First-principles data

With RPBE//r2SCAN+rVV10, we obtain for the etch step (*Ge)(*Si)GeF2 + F2(g) → (*Ge)GeF3 + *SiF (F2 breaking the Ge-Si back bond; once the site has reacted with 1 F2) on (2×1)-reconstructed Si0.5Ge0.5(100) surface with each dimer atom terminated by one fluorine atom (at the Ge whose 2.40 Å bond ruptures, initially bound to F at 1.72 and 1.78 Å, Si at 2.40 Å and Ge at 2.43 Å, lateral cell area 1.22 nm²) (remark: not checked against measurements; one random arrangement of the alloy) a reaction energy (from the separated reactants to the product, at the best site found) of -5.83 eV.
Calculations on the reaction SiH4* + Cl* → SiH3* + HCl* on Si-terminated CoSi2(111) precovered with 9.9 Cl per nm² (slab cell with a surface area of 1.12 nm²) with optB88-vdW//rev-vdW-DF2 (remark: not checked against measurements; the surface itself rearranges; the layer rearranges into a lower form than its reference; an adsorbed state may be short-lived; the layer has a lower arrangement that the search missed; may include a further rebuilding of the surface) yield a reaction energy (each species adsorbed separately) of 0.89 eV.
With PBE0-D3(BJ) on r2SCAN+rVV10 geometries, we obtain for the reaction Hf-O + HCl → Hf-Cl + H-O of one molecule with one Hf-O bond in amorphous Hf2Si2O5N2 network (one site chosen for a low TS, d(Hf–O) = 2.24 Å, neighbors: 3 O + 2 N (attacked Hf), 1 Si + 2 Hf (leaving O), angles to the bond at O = 110°, 112°) (remark: the same calculation in r2SCAN+rVV10 missed its lab check on reaction energies; a learned potential made the glass; other bonds change too; the search is unsure in glasses with a metal; the molecule falls apart with no barrier; the attacked bond doesn't fully break; includes a lasting rearrangement of the glass) a reaction energy (from the free gas and the empty glass, negative if favourable) of -0.71 eV.
With r2SCAN on r2SCAN+rVV10 geometries, we obtain for the reaction Si-O + NH3 → Si-NH2 + H-O of one molecule with one Si-O bond in amorphous La2Si2O7 network (local geometry of one site picked for a low-energy final state: 1.64 Å bond from the attacked Si (4 O ligands) to the leaving O (bound to 1 Si and 2 La, angles to the bond 86° and 165°)) (remark: the same calculation in r2SCAN+rVV10 missed its lab check on reaction energies; a learned potential made the glass; other bonds change too; the search is unsure in glasses with a metal) a reaction energy (from the free gas and the empty glass, negative if favourable) of 0.01 eV.
With RPBE//rev-vdW-DF2, we obtain for the reaction SiH3CH3* → CH3* + SiH3* on Si-terminated IrSi(011) (axes b < a < c) precovered with 4.4 PF3 per nm² (1.57 nm² cell) (remark: not checked against measurements; an adsorbed state may be short-lived) a reaction energy (each species adsorbed separately) of 0.54 eV.
Calculations on the reaction SiH4* → SiH3* + H* on Ni-terminated δ-Ni2Si(100) (axes b < a < c) precovered with 13.4 Si per nm² (1.05 nm² cell) with rev-vdW-DF2 (remark: not checked against measurements; the surface itself rearranges) yield a reaction energy (each species adsorbed separately) of -1.28 eV.
Calculations on the reaction Ir(EtCp)(chd)* + O* → Ir(chd)* + cyclo[C(CH2CH3)(O)CHCHCHCH]* on Ir(100) (chd: 1,3-cyclohexadiene) with optB88-vdW//rev-vdW-DF2 (remark: this method puts whole depositions too far uphill; an adsorbed state has a lower form, perhaps behind a barrier) yield a reaction energy (each species adsorbed separately) of -3.34 eV.
With rev-vdW-DF2, we obtain for the reaction Rh(EtCp)(chd)* → Rh(cyclo[C(CHCH3)CHCHCHCH])(chd)* + H* on Rh(100) (chd: 1,3-cyclohexadiene) (remark: this method puts whole depositions too far uphill; a bond is so stretched that an adsorbate may be little more than its pieces; an adsorbate's ring lies on the surface, and has nearly left its metal) a reaction energy (each species adsorbed separately) of -3.17 eV.
With RPBE//rev-vdW-DF2, we obtain for Si3H8* → SiH3SiHSiH3* + H* on the Si-terminated tetragonal MoSi2(112) surface with 1.8 C6H6/nm² preadsorbed (slab cell with a surface area of 1.65 nm²) (remark: not checked against measurements; an adsorbed state may be short-lived) a reaction energy (each species adsorbed separately) of -0.58 eV.
Calculations on the reaction Si3H8* → SiH3SiH2* + SiH3* on Si-terminated MnP-type RhSi(011) (axes b < a < c) precovered with 4.4 CH2CHCH2 per nm² (slab cell with a surface area of 1.58 nm²) with optB88-vdW//rev-vdW-DF2 (remark: not checked against measurements; the layer rearranges into a higher form than its reference, and a lower one may exist) yield a reaction energy (each species adsorbed separately) of -0.84 eV.
With r2SCAN+rVV10, we obtain for the etch step (*Ge)GeF3 + HF(g) + NH3(g) → *GeH + GeF4(g) + NH3(g) (HF breaking the last Ge-Ge back bond, with NH3 as the proton's relay; once the site has reacted with 2 HF) on Ge(100)-(2×1):H with one H per dimer atom (A_cell = 1.28 nm²) (remark: not checked against measurements; may include the relief of strain in an etched pit) a reaction energy (from the separated reactants to the separated products) of 0.47 eV, a reaction energy (from the separated reactants to the adsorbed products, before desorption) of -0.13 eV and a desorption energy of both gaseous products of 0.61 eV.
Calculations on the reaction Sn-O-H* + ZrCl4 → Sn-O-ZrCl3* + HCl (next cycle's ligand exchange; following O-H* + SnCl4 → O-SnCl3* + HCl and then O-SnCl3* + H2O → O-SnCl2(OH)* + HCl and then O-SnCl2(OH)* + H2O → O-SnCl(OH)2* + HCl and then O-SnCl(OH)2* + H2O → O-Sn(OH)3* + HCl; the grafted Sn is bonded to one O and one OH of the surface) on α-cristobalite SiO2(101) with 4.9 single silanols per nm² (1.63 nm² cell) with HSE06-D3(BJ)//r2SCAN+rVV10 (remark: not checked against measurements; the starting surface has a lower form) yield a reaction energy (from the separated reactants to the separated products) of -0.42 eV, a reaction energy (from the separated reactants to the separated products, at the best site found) of -0.67 eV, a reaction energy (from the separated reactants to the adsorbed products, before desorption) of -0.81 eV and a desorption energy of the gaseous product of 0.39 eV.
With optB88-vdW//rev-vdW-DF2, we obtain for the reaction Zr(CH3O)(MeCp)2(CH3)* → Zr(cyclo[C(CH2)CHCHCHCH])(CH3O)(MeCp)(CH3)* + H* on Si-terminated ZrSi2(021) (axes c < a < b) (remark: this method puts whole depositions too far uphill) a reaction energy (each species adsorbed separately) of -0.09 eV.
With rev-vdW-DF2, we obtain for the surface reaction CHCHC(CC)CC_ads → CCHC(CC)CC_ads + H_ads on RuAl(110), Al/Ru termination (remark: not checked against measurements) a reaction energy (each species adsorbed separately) of -0.23 eV.
Calculations on the etch step (*Si)3Si(CH3) + HF(g) → (*Si)2SiF(CH3) + *SiH (HF breaking the Si-Si back bond) on Si(111) surface with each topmost Si atom capped by a single CH3 (A_cell = 1.15 nm²) with HSE06-D3(BJ)//r2SCAN+rVV10 (remark: not checked against measurements) yield a reaction energy (from the separated reactants to the product, at the best site found) of 0.17 eV.
With optB88-vdW//rev-vdW-DF2, we obtain for bond scission in Mo(NH2)(HI)I3* to give Mo(NH2)I3* and HI* on a β-Mo2N(001) slab terminated by Mo and N atoms (remark: this method puts whole depositions too far uphill; the program warned about an electronic state; close to its periodic image, so may depend on the cell's size) a reaction energy (each species adsorbed separately) of -0.49 eV.